| compound | symmetry | method | remark | result |
|---|---|---|---|---|
| La3Pd2PtIn3 | P-62m | r²SCAN | - | plasma frequency 3.11 eV; rms Fermi velocity 3.02 ×10⁵ m/s; resistivity times mean free path 18.7 ×10⁻¹⁶ Ω m²; lowest plasma frequency 2.77 eV; highest plasma frequency 3.70 eV; resistivity times mean free path along best axis 12.1 ×10⁻¹⁶ Ω m² |
| GdAg3Te3 | R-3 | r²SCAN+rVV10 | - | field gradient Vzz (Te) 9.10 ×10²¹ V/m²; field gradient's asymmetry (Te) 0.08 |
| tetragonal La6Co13Pb | No. 140 | r²SCAN | - | nearest neighbours (Co–Co) 2.36 Å; nearest neighbours (La–Co) 3.03 Å; nearest neighbours (La–Pb) 3.42 Å |
| monoclinic Y4Fe3B6 | No. 12 | r²SCAN | metallic, and in good metals electrons carry most of the heat | bulk over shear modulus 2.34; longitudinal sound speed 5.46 km/s; transverse sound speed 2.85 km/s; mean sound speed 3.18 km/s; Debye temperature 394 K; minimum lattice thermal conductivity 1.1 W/(m K) |